YHf2Zr3N6 (P-1, No. 2), neutral Zr vacancy defect (VZr) (site 2 of 2), 36-atom cell, from the pure elements; MACE-MPA-0 (machine-learned potential); formation energy: 2.6 eV